Simulation summary

pristine Cu(111), bis(ethylcyclopentadienyl)ruthenium adsorbed on a full inhibitor layer of pivalic acid (bound by tBuCOOH → C5H9O2* + ½ H2; 3.4 per nm²), less one molecule per cell,, simulation cell cross-section 1.48 nm²
functional: optB88-vdW//r2SCAN+rVV10
remark: not checked against measurements; the inhibitors move aside, over an unknown barrier
molecular adsorption energy (negative if bound): -0.80 eV

interstitial Cu atom in a-SiOₓ (x = 1.5), net charge 0, mean of the cells
functional: HSE06 on r2SCAN geometries
remark: not checked against measurements; the glass is a bond-switching model
barrier to migrate 10 Å from its lowest site: 1.15 eV

amorphous multicomponent oxide with In, Ga and Zn cations in a mole ratio of 4:2:3, O atom (bonded to 2 In and 2 Zn at 1.93 to 2.38 Å), pristine, quenched model 1
functional: r2SCAN with semicore states
remark: such values missed their lab check; a learned potential made the glass
quadrupole coupling C_Q of ¹⁷O: 2.12 MHz

gas-phase reaction HfCp2Cl2 + Si(OH)3(Si(OH)3) → Hf(Si(OH)3)Cp2Cl + SiCl(OH)3, second reactant: a molecular model of an oxygen vacancy, which is an Si-Si bond; surface modeled: silica
functional: ωB97X-D3(BJ)
Hf-Si distance (new bond in the first product): 2.67 Å
Hf-Si Mayer bond order (new bond in the first product): 0.90
Hirshfeld charge on the Hf in the first product: 0.41 e
Si-Cl distance (new bond in the second product): 2.06 Å
Si-Cl Mayer bond order (new bond in the second product): 1.13
Hirshfeld charge on the Si in the second product: 0.52 e

trivalent Si center back-bonded to two Si atoms and one O atom near the Si(001)/HfO₂ interface, 0.6 Å into the Si from interface 2, the lower (001) face of Si against HfO2, total charge 0, reaction: Si• + NH3 → Si-NH2 + H
functional: RPBE
remark: one path at one site in one model; the bonds that change differ from those named; the released atom ends up bonded, not free; not checked against measurements
energy of the transition state relative to the neutral dangling bond alone and NH3 in the gas: 0.92 eV
energy of the final state relative to the neutral dangling bond alone and NH3 in the gas: 0.57 eV

SiH₂Cl₂(ads) → SiHCl₂(ads) + H(ads) on Si-terminated TaSi₂(101̄2)
functional: optB88-vdW//rev-vdW-DF2
remark: not checked against measurements
reaction energy (each species adsorbed separately): -0.43 eV

N at the Σ9 (221)[1-10] symmetric tilt grain boundary in bcc Mo, interstitial, 1.12 solute atoms per nm²
functional: PBEsol + Landauer transport
remark: the same calculation in r2SCAN missed its lab check on pure metals' clean boundaries; may not be converged
specific resistance added to the clean boundary's: 0.017 fΩ m²
specific resistance: 0.863 fΩ m²
mean electron reflection probability: 51.6 %
Landauer conductance per area: 0.5986 ×10¹⁵ S/m²

otherwise H-covered Si(001)-2×1, with one Ge atom in the nearest like top site that isn't bonded to the site, reaction Cl* + H* → HCl(g) (recombinative desorption) at the two atoms of one dimer (Si-Cl and Si-H), 2.36 nm² cell
functional: r2SCAN+rVV10
zero-point correction to the reaction energy (to the separated products): -0.08 eV